Task: estimate the optB88-vdW result for kalsilite (KAlSiO₄) (P6₃) (-3% biaxial strain in the (11-20) plane).
Answer: average electron effective mass 0.50 mₑ

Q: What does HSE06@PBE give for PbCdSSe (R3m)?
A: The theoretical minimum direct energy gap is 1.414 eV.

Q: What does PBE give for TaNi₃ (Pmmn) (-2.4% uniaxial strain along [001])?
A: The DOS near E_F (about ±0.2 eV) is 0.616 states/eV per atom.

Task: estimate the PBE result for MnRuPtGa (F-43m).
Answer: volume per atom 14.2 Å³ per atom

Q: What does LDA give for a sheet of ZrSe3 (+1.6% biaxial strain in its plane)?
A: The IP is 5.51 eV.

Task: estimate the r2SCAN+D3(BJ) result for diamond (C).
Answer: average high-frequency dielectric constant 5.769, long-wavelength index of refraction (isotropic average) 2.402 and refractive index difference n_e − n_o 0.000
When it is measured, the electronic permittivity is 5.66 (diamond) and the refractive index is 2.42 (diamond, average index). When C (graphite, P63/mmc) is measured, the size of the birefringence is 0.5 (single crystal).

Q: What does LDA give for an atomically thin sheet of HfZrSeS₃O₂?
A: The orientationally averaged effective hole mass (harmonic average) is 0.340 mₑ.

Task: estimate the PBE result for SnSiGe2 (P3m1) (-1% biaxial strain in the (0001) plane).
Answer: a-axis lattice constant 4.117 Å, lattice constant c 6.921 Å, volumetric mass density 4.774 g/cm^3, nearest-neighbor distance averaged over all atoms 2.520 Å, shortest Si–neighbor distance in the first coordination shell 2.494 Å and d_max from Si to its first coordination shell 2.629 Å

Q: What does CHGNet 0.3.0 (machine-learned potential) give for Ti₃SiO₈ (Cmmm)?
A: The volume per atom is 10.0 Å³ per atom.

Q: What does PBEsol give for Zr₅Al₂C₃ (R3̄m)?
A: The volumetric mass density is 5.605 g/cm^3, the nearest-neighbor distance averaged over all atoms is 2.424 Å, the a-axis lattice constant is 3.301 Å, the lattice constant c is 51.44 Å and the average distance from the Zr site to the atoms in its nearest-neighbour shell is 2.296 Å.

Q: What does WC give for MgSnN2 (P3m1) (-1% biaxial strain in the (0001) plane) (remark: without LO-TO splitting)?
A: The highest optical phonon frequency at Γ is 652 1/cm.

Q: What does PET-OMAD-S (machine-learned potential) give for AuAlTe₂ (R3̄m)?
A: The volume per atom is 23.5 Å³ per atom.